Computed values

K3Sr2PtO6 in C2/m, no. 12 / r²SCAN / minimum Pt–O interatomic distance 2.03 Å / minimum Sr–O interatomic distance 2.47 Å / minimum K–O interatomic distance 2.63 Å
Cs3RbMo2O8 in P-3m1, no. 164 / r²SCAN / ab-plane effective electron mass 3.8 m0 / electron effective mass along the c axis 2.6 m0